{"formula": "crednerite (CuMnO₂)", "xc": "LDA+U, by the generalised Bloch theorem", "energy lowering from the most stable collinear to a spiral spin structure, calculated with generalised Bloch boundary conditions [meV per magnetic atom]": 0.0}